Simulation summary

We ran DFT-r2SCAN on an O atom (bonded to 3 In at 2.02 to 2.06 Å) in glassy In2O3 (quenched sample no. 2, free of defects) (remark: such values missed their lab check; a learned potential made the glass) and found that its NQCC C_Q for ¹⁷O is 5.49 MHz and its asymmetry parameter of the nuclear quadrupole interaction is 0.16.
We ran DFT-r2SCAN on an O atom (bonded to 2 In and 2 Zn; 3.18 Å from the defect) at an O vacancy holding two H (charge +2; as one H on metal and a hydroxyl; the missing O was bonded to 2 In, 1 Ga and 1 Zn; nearest metals Ga at 1.9 Å, Zn at 2.4 Å, In at 2.7 Å, In at 3.0 Å and In at 3.7 Å) in amorphous In-Ga-Zn oxide (In:Ga:Zn = 3:2:1) (remark: such values missed their lab check; a learned potential made the glass) and found that its NQCC C_Q for ¹⁷O is 1.75 MHz and its asymmetry parameter of the nuclear quadrupole interaction is 0.30.